Computed values

Crystal & Space group & Case & Functional & Volume [Å³ per atom] \\
\hline
LaLiCdAs2 & P3m1 & - & r²SCAN0 & 24 \\
Nb$_2$CoIr & #31 & -3% biaxial strain parallel to (010) & GGA-PBEsol & 15 \\
TiSi$_4$C$_5$ & #160 & under uniaxial strain of +2% in the [1$\bar{1}$00] direction & r²SCAN & 11 \\
cubic SnTiO3 & Pm-3m & started as Pm-3m & WC & 12 \\